Computed values

tetragonal Ti-W-Mn compound Ti4WMn5 in P4/mmm, (101) facet, 11.6 Å thick layer | PBEsol | DOS near EF (about ±0.2 eV): 0.890 states/eV per atom | spin polarization near the Fermi level: -13.74 % | maximum spin magnetic moment on a single atom: 3.318 μ_B
Heusler ZrNi2Ga in Fm-3m, (110) surface, 8.5 Å film | BEEF-vdW | DOS near EF (about ±0.2 eV): 0.670 states/eV per atom